{"compound": "Sc3Zr3CuTe2 (scandium zirconium copper telluride)", "space_group": "P-62m", "method": "r²SCAN", "ε2^inter(3 eV)": 13, "ε2^inter(5 eV)": 6.4}
{"compound": "Sc2Pt3AuSi4 (scandium platinum gold silicide)", "space_group": "P-4m2", "method": "r²SCAN", "ε2^inter(0.5 eV)": 39, "ε2^inter(0.75 eV)": 25, "ε2^inter(1 eV)": 19, "ε2^inter(1.25 eV)": 20, "ε2^inter(1.5 eV)": 16, "ε2^inter(2 eV)": 14}
{"compound": "La2Rh4InGe3 (lanthanum rhodium indium germanide)", "space_group": "P-4m2", "method": "r²SCAN", "ε2^inter(3 eV)": 12, "ε2^inter(5 eV)": 8.4}
{"compound": "Zr12ZnIn3", "space_group": "P4/mmm", "method": "r²SCAN", "ε2^inter(0.5 eV)": 64, "ε2^inter(0.75 eV)": 67, "ε2^inter(1 eV)": 50, "ε2^inter(1.25 eV)": 42, "ε2^inter(1.5 eV)": 30, "ε2^inter(2 eV)": 22}
{"compound": "Pd2PtAu8", "space_group": "C2/m", "method": "r²SCAN", "ε2^inter(0.5 eV)": 70, "ε2^inter(0.75 eV)": 22, "ε2^inter(1 eV)": 17, "ε2^inter(1.25 eV)": 19, "ε2^inter(1.5 eV)": 18, "ε2^inter(2 eV)": 15}
{"compound": "Y3Ag3Zn2 intermetallic", "space_group": "P-62m", "method": "r²SCAN", "ε2^inter(0.5 eV)": 85, "ε2^inter(0.75 eV)": 47, "ε2^inter(1 eV)": 32, "ε2^inter(1.25 eV)": 24, "ε2^inter(1.5 eV)": 12, "ε2^inter(2 eV)": 17}
{"compound": "Sc3Ru4Ga", "space_group": "P4/mmm", "method": "r²SCAN", "ε2^inter(0.5 eV)": 52, "ε2^inter(0.75 eV)": 30, "ε2^inter(1 eV)": 15, "ε2^inter(1.25 eV)": 9.5, "ε2^inter(1.5 eV)": 9.3, "ε2^inter(2 eV)": 8.7}
{"compound": "Ti2Y2Ge2C", "space_group": "I4/mmm", "method": "r²SCAN", "ε2^inter(0.5 eV)": 23, "ε2^inter(0.75 eV)": 19, "ε2^inter(1 eV)": 20, "ε2^inter(1.25 eV)": 23, "ε2^inter(1.5 eV)": 21, "ε2^inter(2 eV)": 20}
{"compound": "Cu3HfS4 (copper hafnium sulfide)", "space_group": "Amm2", "method": "r²SCAN", "ε2^inter(3 eV)": 8.6, "ε2^inter(5 eV)": 6.5}
{"compound": "Sc5MgAl4 intermetallic", "space_group": "P4/mmm", "method": "r²SCAN", "ε2^inter(0.5 eV)": 21, "ε2^inter(0.75 eV)": 20, "ε2^inter(1 eV)": 21, "ε2^inter(1.25 eV)": 29, "ε2^inter(1.5 eV)": 35, "ε2^inter(2 eV)": 27}
{"compound": "CaCuAl3 intermetallic", "space_group": "Pnma", "method": "r²SCAN", "ε2^inter(3 eV)": 16, "ε2^inter(5 eV)": 4.7}
{"compound": "BaPtGe (barium platinum germanide)", "space_group": "Pnma", "method": "r²SCAN", "ε2^inter(3 eV)": 6.5, "ε2^inter(5 eV)": 6.2}
{"compound": "Pd2Ag4Au5 intermetallic", "space_group": "C2/m", "method": "r²SCAN", "ε2^inter(3 eV)": 7.6, "ε2^inter(5 eV)": 4.7}
{"compound": "AgSn2Bi", "space_group": "R-3m", "method": "r²SCAN+rVV10", "ε2^inter(0.5 eV)": 80, "ε2^inter(0.75 eV)": 55, "ε2^inter(1 eV)": 39, "ε2^inter(1.25 eV)": 26, "ε2^inter(1.5 eV)": 18, "ε2^inter(2 eV)": 12}
{"compound": "BaHf3N4 (barium hafnium nitride)", "space_group": "P6_3/mmc", "method": "r²SCAN", "ε2^inter(0.5 eV)": 17, "ε2^inter(0.75 eV)": 26, "ε2^inter(1 eV)": 18, "ε2^inter(1.25 eV)": 9.2, "ε2^inter(1.5 eV)": 5.8, "ε2^inter(2 eV)": 1.6}
{"compound": "Au2CuGa intermetallic", "space_group": "P4/mmm", "method": "r²SCAN", "ε2^inter(3 eV)": 11, "ε2^inter(5 eV)": 5.1}
{"compound": "Y2Pd4Al5", "space_group": "Fmmm", "method": "r²SCAN", "ε2^inter(3 eV)": 11, "ε2^inter(5 eV)": 7.1}
{"compound": "Y3NiRu intermetallic", "space_group": "Pmmn", "method": "r²SCAN", "ε2^inter(0.5 eV)": 43, "ε2^inter(0.75 eV)": 38, "ε2^inter(1 eV)": 36, "ε2^inter(1.25 eV)": 31, "ε2^inter(1.5 eV)": 27, "ε2^inter(2 eV)": 21}
{"compound": "Ba2Ag3In4Ge (barium silver indium germanide)", "space_group": "P-4m2", "method": "r²SCAN", "ε2^inter(0.5 eV)": 88, "ε2^inter(0.75 eV)": 58, "ε2^inter(1 eV)": 28, "ε2^inter(1.25 eV)": 24, "ε2^inter(1.5 eV)": 19, "ε2^inter(2 eV)": 13}
{"compound": "Sr2Pd5Zn5", "space_group": "Pmmm", "method": "r²SCAN", "ε2^inter(3 eV)": 6.9, "ε2^inter(5 eV)": 4.1}
{"compound": "Pd2PtSi (palladium platinum silicide)", "space_group": "Fmmm", "method": "r²SCAN", "ε2^inter(0.5 eV)": 56, "ε2^inter(0.75 eV)": 49, "ε2^inter(1 eV)": 44, "ε2^inter(1.25 eV)": 34, "ε2^inter(1.5 eV)": 30, "ε2^inter(2 eV)": 28}
{"compound": "Pt2CuAg intermetallic", "space_group": "R3m", "method": "r²SCAN", "ε2^inter(3 eV)": 10, "ε2^inter(5 eV)": 5.3}
{"compound": "MgRhIn intermetallic", "space_group": "P4_2/mmc", "method": "r²SCAN", "ε2^inter(0.5 eV)": 15, "ε2^inter(0.75 eV)": 4.1, "ε2^inter(1 eV)": 3.5, "ε2^inter(1.25 eV)": 6.7, "ε2^inter(1.5 eV)": 8.6, "ε2^inter(2 eV)": 7.2}
{"compound": "ZrAlSi (zirconium aluminum silicide)", "space_group": "Cmcm", "method": "r²SCAN", "ε2^inter(3 eV)": 18, "ε2^inter(5 eV)": 13}
{"compound": "Pd6La2BAs", "space_group": "R-3m", "method": "r²SCAN", "ε2^inter(3 eV)": 9.7, "ε2^inter(5 eV)": 8.6}
{"compound": "MgCo3Ga2 intermetallic", "space_group": "P4/mmm", "method": "r²SCAN", "ε2^inter(3 eV)": 9.6, "ε2^inter(5 eV)": 12}
{"compound": "Ca2YZn9 intermetallic", "space_group": "R-3m", "method": "r²SCAN", "ε2^inter(0.5 eV)": 80, "ε2^inter(0.75 eV)": 41, "ε2^inter(1 eV)": 41, "ε2^inter(1.25 eV)": 41, "ε2^inter(1.5 eV)": 29, "ε2^inter(2 eV)": 15}
{"compound": "Y3ZrBi5 intermetallic", "space_group": "P6_3/mcm", "method": "r²SCAN+rVV10", "ε2^inter(3 eV)": 15, "ε2^inter(5 eV)": 9.5}
{"compound": "CaY6Se8 (calcium yttrium selenide)", "space_group": "Fm-3m", "method": "r²SCAN+rVV10", "ε2^inter(3 eV)": 0.33, "ε2^inter(5 eV)": 7.0}
{"compound": "Pd2Pt5Ag intermetallic", "space_group": "Pbam", "method": "r²SCAN", "ε2^inter(0.5 eV)": 183, "ε2^inter(0.75 eV)": 97, "ε2^inter(1 eV)": 60, "ε2^inter(1.25 eV)": 41, "ε2^inter(1.5 eV)": 32, "ε2^inter(2 eV)": 20}
{"compound": "MgTi2Pt3", "space_group": "P4/mmm", "method": "r²SCAN", "ε2^inter(0.5 eV)": 47, "ε2^inter(0.75 eV)": 40, "ε2^inter(1 eV)": 43, "ε2^inter(1.25 eV)": 41, "ε2^inter(1.5 eV)": 33, "ε2^inter(2 eV)": 21}
{"compound": "Mo2CaGe2C", "space_group": "P4/mmm", "method": "r²SCAN", "ε2^inter(3 eV)": 14, "ε2^inter(5 eV)": 8.5}